First-principles data

Mg$_{18}$Hg$_{17}$BeS$_{36}$ in C2 | DFT-r2SCAN | cell volume per atom: 24 Å³/atom
Tl4Bi in R-3m | DFT-r2SCAN | cell volume per atom: 31 Å³/atom